DFT results

According to PET-OMat-S (machine-learned potential), wolframite-type nickel molybdate (under uniaxial strain of +1.2% in the [100] direction) (remark: not the ground state) has a V/N of 11.0 Å³ per atom.